magnesium oxide, Ga–Ti defect pair (Ga_Mg–Ti_Mg), charge -1, spin 1, about C2v symmetry, nucleus: Mg with 6 O at 2.10 to 2.15 Å, 2.87 Å from the atom with the most spin, mean of 4 alike by DD-PBE0 on HSE06 geometries (remark: the isotropic part lacks core polarization) → isotropic ²⁵Mg hyperfine coupling a 0.49 MHz, axial ²⁵Mg hyperfine coupling b (A∥ = a + 2b) -0.24 MHz